Simulation summary

We ran PBEsol on CuZr3Mg2 [P4/mmm] and found that its electronic density of states near the Fermi level (within about 0.2 eV) is 1.055 states/eV per atom, its direction-averaged Drude plasma frequency is 4.392 eV, its Drude plasma frequency for light polarized in the basal plane is 5.113 eV, its bare c-axis plasma frequency ωp,c is 2.362 eV, its ⟨ρλ⟩ (orientational average) is 10.18 10⁻¹⁶ Ω m² and its resistivity–mean free path product in the basal plane is 7.579 10⁻¹⁶ Ω m².
We ran v2-sregTM on Cu2GeS2Se [Imm2] and found that its electronic density of states near the Fermi level (within about 0.2 eV) is 0.046 states/eV per atom.
We ran PBEsol on AgCu2Al2 [P3m1] and found that its electronic density of states near the Fermi level (within about 0.2 eV) is 0.247 states/eV per atom, its G_Hill is 53.98 GPa, its modulus of elasticity (Hill average) is 140.5 GPa, its C11 is 188.2 GPa, its C12 is 91.87 GPa and its C13 is 68.43 GPa.
We ran HSE06 on MoVZr [P3m1] (in the ZrNbMo lattice) and found that its electronic density of states near the Fermi level (within about 0.2 eV) is 0.784 states/eV per atom and its mean Fermi velocity ⟨vF⟩ is 3.977 10⁵ m/s.